{"compound": "γ-BWO", "method": "r²SCAN", "vibrational free energy F_vib at T = 50 K [meV/atom]": 60, "vibrational free energy F_vib at T = 100 K [meV/atom]": 57, "vibrational free energy F_vib at T = 200 K [meV/atom]": 44, "vibrational free energy F_vib at T = 298 K [meV/atom]": 23, "vibrational free energy F_vib at T = 600 K [meV/atom]": -79, "vibrational free energy F_vib at T = 1000 K [meV/atom]": -270}
{"compound": "trigonal Sr3Ga3SbSi2O14", "space_group": "P321", "method": "r²SCAN", "vibrational free energy F_vib at T = 50 K [meV/atom]": 74, "vibrational free energy F_vib at T = 100 K [meV/atom]": 73, "vibrational free energy F_vib at T = 200 K [meV/atom]": 63, "vibrational free energy F_vib at T = 298 K [meV/atom]": 47, "vibrational free energy F_vib at T = 600 K [meV/atom]": -38, "vibrational free energy F_vib at T = 1000 K [meV/atom]": -205}
{"compound": "orthorhombic Y3InS6", "space_group": "Pnnm", "method": "r²SCAN", "vibrational free energy F_vib at T = 50 K [meV/atom]": 36, "vibrational free energy F_vib at T = 100 K [meV/atom]": 33, "vibrational free energy F_vib at T = 200 K [meV/atom]": 17, "vibrational free energy F_vib at T = 298 K [meV/atom]": -9, "vibrational free energy F_vib at T = 600 K [meV/atom]": -132, "vibrational free energy F_vib at T = 1000 K [meV/atom]": -353}
{"compound": "rhombohedral ordered MgSe0.5S0.5", "space_group": "R-3m", "method": "r²SCAN", "vibrational free energy F_vib at T = 50 K [meV/atom]": 36, "vibrational free energy F_vib at T = 100 K [meV/atom]": 34, "vibrational free energy F_vib at T = 200 K [meV/atom]": 19, "vibrational free energy F_vib at T = 298 K [meV/atom]": -6, "vibrational free energy F_vib at T = 600 K [meV/atom]": -126, "vibrational free energy F_vib at T = 1000 K [meV/atom]": -344}
{"compound": "orthorhombic LaMg2TaN4", "space_group": "Pmn21", "method": "r²SCAN", "vibrational free energy F_vib at T = 50 K [meV/atom]": 68, "vibrational free energy F_vib at T = 100 K [meV/atom]": 66, "vibrational free energy F_vib at T = 200 K [meV/atom]": 57, "vibrational free energy F_vib at T = 298 K [meV/atom]": 40, "vibrational free energy F_vib at T = 600 K [meV/atom]": -46, "vibrational free energy F_vib at T = 1000 K [meV/atom]": -216}
{"compound": "Bi2TeS2", "space_group": "R3m", "method": "r2SCAN+rVV10", "vibrational free energy F_vib at T = 50 K [meV/atom]": 21, "vibrational free energy F_vib at T = 100 K [meV/atom]": 14, "vibrational free energy F_vib at T = 200 K [meV/atom]": -14, "vibrational free energy F_vib at T = 298 K [meV/atom]": -53, "vibrational free energy F_vib at T = 600 K [meV/atom]": -218, "vibrational free energy F_vib at T = 1000 K [meV/atom]": -496}
{"compound": "tetragonal BaCd2Ge2", "space_group": "I4/mmm", "method": "r²SCAN", "vibrational free energy F_vib at T = 50 K [meV/atom]": 18, "vibrational free energy F_vib at T = 100 K [meV/atom]": 11, "vibrational free energy F_vib at T = 200 K [meV/atom]": -19, "vibrational free energy F_vib at T = 298 K [meV/atom]": -60, "vibrational free energy F_vib at T = 600 K [meV/atom]": -231, "vibrational free energy F_vib at T = 1000 K [meV/atom]": -517}
{"compound": "trigonal MgZnNiF6", "space_group": "P-31c", "method": "r2SCAN+U", "vibrational free energy F_vib at T = 50 K [meV/atom]": 54, "vibrational free energy F_vib at T = 100 K [meV/atom]": 53, "vibrational free energy F_vib at T = 200 K [meV/atom]": 44, "vibrational free energy F_vib at T = 298 K [meV/atom]": 26, "vibrational free energy F_vib at T = 600 K [meV/atom]": -68, "vibrational free energy F_vib at T = 1000 K [meV/atom]": -249}
{"compound": "rhombohedral strontium nitride fluoride", "space_group": "R-3m", "method": "r²SCAN", "vibrational free energy F_vib at T = 50 K [meV/atom]": 36, "vibrational free energy F_vib at T = 100 K [meV/atom]": 33, "vibrational free energy F_vib at T = 200 K [meV/atom]": 16, "vibrational free energy F_vib at T = 298 K [meV/atom]": -11, "vibrational free energy F_vib at T = 600 K [meV/atom]": -137, "vibrational free energy F_vib at T = 1000 K [meV/atom]": -362}
{"compound": "rhombohedral Sc5Hf3N8", "space_group": "R-3m", "method": "r²SCAN", "vibrational free energy F_vib at T = 50 K [meV/atom]": 68, "vibrational free energy F_vib at T = 100 K [meV/atom]": 67, "vibrational free energy F_vib at T = 200 K [meV/atom]": 60, "vibrational free energy F_vib at T = 298 K [meV/atom]": 46, "vibrational free energy F_vib at T = 600 K [meV/atom]": -32, "vibrational free energy F_vib at T = 1000 K [meV/atom]": -192}
{"compound": "tetragonal MnPt4", "space_group": "I4/m", "method": "r²SCAN", "vibrational free energy F_vib at T = 50 K [meV/atom]": 23, "vibrational free energy F_vib at T = 100 K [meV/atom]": 17, "vibrational free energy F_vib at T = 200 K [meV/atom]": -7, "vibrational free energy F_vib at T = 298 K [meV/atom]": -42, "vibrational free energy F_vib at T = 600 K [meV/atom]": -196, "vibrational free energy F_vib at T = 1000 K [meV/atom]": -459}
{"compound": "orthorhombic SrPtIn", "space_group": "Pnma", "method": "r²SCAN", "vibrational free energy F_vib at T = 50 K [meV/atom]": 17, "vibrational free energy F_vib at T = 100 K [meV/atom]": 10, "vibrational free energy F_vib at T = 200 K [meV/atom]": -20, "vibrational free energy F_vib at T = 298 K [meV/atom]": -61, "vibrational free energy F_vib at T = 600 K [meV/atom]": -232, "vibrational free energy F_vib at T = 1000 K [meV/atom]": -520}
{"compound": "tetragonal cadmium germanium nitride", "space_group": "I-42d", "method": "r²SCAN", "vibrational free energy F_vib at T = 50 K [meV/atom]": 71, "vibrational free energy F_vib at T = 100 K [meV/atom]": 69, "vibrational free energy F_vib at T = 200 K [meV/atom]": 59, "vibrational free energy F_vib at T = 298 K [meV/atom]": 41, "vibrational free energy F_vib at T = 600 K [meV/atom]": -46, "vibrational free energy F_vib at T = 1000 K [meV/atom]": -217}
{"compound": "YMnGaO5", "space_group": "Pbam", "method": "r2SCAN+U", "vibrational free energy F_vib at T = 50 K [meV/atom]": 73, "vibrational free energy F_vib at T = 100 K [meV/atom]": 72, "vibrational free energy F_vib at T = 200 K [meV/atom]": 66, "vibrational free energy F_vib at T = 298 K [meV/atom]": 53, "vibrational free energy F_vib at T = 600 K [meV/atom]": -22, "vibrational free energy F_vib at T = 1000 K [meV/atom]": -177}
{"compound": "rhombohedral BaV(SO4)2", "space_group": "R-3", "method": "r2SCAN+U", "vibrational free energy F_vib at T = 50 K [meV/atom]": 90, "vibrational free energy F_vib at T = 100 K [meV/atom]": 88, "vibrational free energy F_vib at T = 200 K [meV/atom]": 78, "vibrational free energy F_vib at T = 298 K [meV/atom]": 62, "vibrational free energy F_vib at T = 600 K [meV/atom]": -19, "vibrational free energy F_vib at T = 1000 K [meV/atom]": -177}
{"compound": "monoclinic C5H6O6U", "space_group": "P21/c", "method": "r2SCAN+rVV10", "vibrational free energy F_vib at T = 50 K [meV/atom]": 180, "vibrational free energy F_vib at T = 100 K [meV/atom]": 178, "vibrational free energy F_vib at T = 200 K [meV/atom]": 171, "vibrational free energy F_vib at T = 298 K [meV/atom]": 159, "vibrational free energy F_vib at T = 600 K [meV/atom]": 101, "vibrational free energy F_vib at T = 1000 K [meV/atom]": -17}